formula & symmetry & system & method & result \\
\hline
CsTiTe$_{2}$ & C2/c & - & r2SCAN meta-GGA & calculated density 4.23 g/cm3; energy above the lowest-energy combination of other phases -26 meV atom⁻¹; atomization energy per atom 3.59 eV per atom \\
Pa$_{2}$O$_{3}$Cl$_{4}$ & C2/m & - & r²SCAN+rVV10 & calculated density 5.23 g/cm3; energy above the lowest-energy combination of other phases 2 meV atom⁻¹; atomization energy per atom 6.06 eV per atom \\
Nb$_{5}$PtAuBe & Fmmm & - & GGA-PBE & calculated density 10.71 g/cm3; energy above the lowest-energy combination of other phases 90 meV atom⁻¹; atomization energy per atom 6.12 eV per atom; DOS at E$_{F}$ 1.08 per eV per atom \\
K$_{2}$Y$_{4}$Cu$_{4}$Se$_{9}$ & C2/m & - & r2SCAN meta-GGA & calculated density 5.11 g/cm3; energy above the lowest-energy combination of other phases 6 meV atom⁻¹; atomization energy per atom 4.48 eV per atom \\
NaCo(CO3)2 & R-3 & no spin & r2SCAN meta-GGA & calculated density 3.49 g/cm3; atomization energy per atom 5.35 eV per atom \\
RbV$_{2}$HSe$_{2}$ & P4/mmm & - & r²SCAN+rVV10 & calculated density 4.88 g/cm3; energy above the lowest-energy combination of other phases -89 meV atom⁻¹; atomization energy per atom 4.08 eV per atom \\
LiBaCuS$_{2}$ & P4/nmm & - & r²SCAN+rVV10 & calculated density 4.66 g/cm3; energy above the lowest-energy combination of other phases 13 meV atom⁻¹; atomization energy per atom 4.33 eV per atom \\
Fe$_{3}$VO$_{7}$ & R3m & - & r²SCAN+U & calculated density 4.03 g/cm3 \\
Sr$_{2}$AsF & P2$_{1}$/c & - & r2SCAN meta-GGA & calculated density 4.33 g/cm3; energy above the lowest-energy combination of other phases 17 meV atom⁻¹; atomization energy per atom 4.25 eV per atom \\
MnTh2N2 & I4/mmm & - & r²SCAN+rVV10 & calculated density 8.25 g/cm3; energy above the lowest-energy combination of other phases 322 meV atom⁻¹; atomization energy per atom 6.27 eV per atom; DOS at E$_{F}$ 0.13 per eV per atom \\
RbVMoCl$_{6}$ & P3m1 & - & r²SCAN+U & calculated density 2.65 g/cm3 \\
BaNi$_{2}$Sn$_{2}$ & I4/mmm & - & r2SCAN meta-GGA & calculated density 6.98 g/cm3; energy above the lowest-energy combination of other phases 65 meV atom⁻¹; atomization energy per atom 3.95 eV per atom; DOS at E$_{F}$ 0.67 per eV per atom \\
K$_{2}$Al$_{2}$As$_{2}$O$_{7}$ & P-3m1 & - & r²SCAN+rVV10 & calculated density 3.15 g/cm3; energy above the lowest-energy combination of other phases -15 meV atom⁻¹; atomization energy per atom 5.08 eV per atom \\
CeRu₃Si₂ & Cccm & - & r2SCAN meta-GGA & calculated density 8.60 g/cm3; energy above the lowest-energy combination of other phases 76 meV atom⁻¹; atomization energy per atom 6.08 eV per atom; DOS at E$_{F}$ 1.08 per eV per atom \\
GdBi$_{2}$O$_{4}$I & P4/mmm & - & GGA-PBE & calculated density 8.25 g/cm3; energy above the lowest-energy combination of other phases -49 meV atom⁻¹; atomization energy per atom 4.70 eV per atom \\
CaCo$_{3}$O$_{5}$ & Cmcm & - & r²SCAN+U & calculated density 5.31 g/cm3; energy above the lowest-energy combination of other phases 111 meV atom⁻¹ \\
TlYCo$_{2}$O$_{6}$ & P2$_{1}$/m & - & r²SCAN+U & calculated density 8.18 g/cm3 \\
ordered Cs$_{0.75}$K$_{0.25}$Au & Pm-3m & - & GGA-PBE & calculated density 5.22 g/cm3; energy above the lowest-energy combination of other phases 30 meV atom⁻¹; atomization energy per atom 2.18 eV per atom \\
LiAl(CN$_{2}$)$_{2}$ & C2/m & - & r2SCAN meta-GGA & calculated density 2.42 g/cm3; energy above the lowest-energy combination of other phases 34 meV atom⁻¹; atomization energy per atom 5.56 eV per atom \\
TaNbOs & Cmmm & - & r2SCAN meta-GGA & calculated density 15.56 g/cm3; atomization energy per atom 7.79 eV per atom \\
TaNiB & Cmcm & - & r2SCAN meta-GGA & calculated density 12.63 g/cm3; energy above the lowest-energy combination of other phases 31 meV atom⁻¹; atomization energy per atom 6.91 eV per atom; DOS at E$_{F}$ 0.33 per eV per atom \\
K2PtS2 & Immm & - & GGA-PBE & calculated density 4.49 g/cm3; energy above the lowest-energy combination of other phases -90 meV atom⁻¹; atomization energy per atom 3.63 eV per atom \\
Cr$_{2}$O$_{4}$(IO$_{3}$) & P1 & - & r²SCAN+rVV10 & calculated density 3.87 g/cm3; energy above the lowest-energy combination of other phases 31 meV atom⁻¹; atomization energy per atom 4.31 eV per atom \\
BaHfCl$_{6}$ & P6$_{3}$/m & - & r²SCAN+rVV10 & calculated density 3.68 g/cm3; energy above the lowest-energy combination of other phases 53 meV atom⁻¹; atomization energy per atom 4.56 eV per atom \\